tetragonal SrPtGe3 [I4mm]
functional: r2SCAN+rVV10
ΔEf: -0.67 eV/atom

Heusler YbPd2Pb
functional: LDA
ΔEf: -0.62 eV/atom

tetragonal Li2BeSiO4 [I-4]
functional: r2SCAN
ΔEf: -2.81 eV/atom

tetragonal AcRh6GaGe3 [I4mm]
functional: r2SCAN
ΔEf: -0.61 eV/atom